{"formula": "tetragonal Ba3 Bi2 O6", "sg": "I4/mmm, No. 139", "case": "(101) surface", "xc": "DFT (r2SCAN)", "valence band maximum below the vacuum level [eV]": 2.94}
{"formula": "BiAsSe3", "sg": "Pnma", "case": "(100) surface", "xc": "r²SCAN+rVV10", "valence band maximum below the vacuum level [eV]": 5.38}